DFT results

compound; symmetry; case; method; result
monoclinic ScYSi2O7; C2/c, #15; C2 atomic arrangement with 33% mixed pairs; DFT (PBE); energy relative to the C2 ordering with 100% unlike pairs 17.03 meV atom⁻¹
trigonal InAsO4; P3121, #152; (0001) plane strained biaxially by +2.4%, remaining dimensions unchanged; HSE06@PBE; computed minimum direct band gap 4.303 eV
tetragonal PbLiP; P42/mmc, #131; -; DFT (PBEsol); "near-Fermi-level density of states (DOS, window half-width ≈ 0.2 eV) 0.201 states/eV per atom; shear modulus (VRH average) 8.54 GPa; isotropic Young's modulus in the Voigt–Reuss–Hill (VRH) scheme 23.88 GPa; C11 70.05 GPa; C12 26.06 GPa; C13 28.69 GPa"
hexagonal WS3; P6/mmm, #191; -; DFT (PBE); formation enthalpy -0.06 eV/atom